Computed values

InN, Hf_In center, net charge +1 e by DFT-r2SCAN => Hf displacement from the ideal lattice site 0.01 Å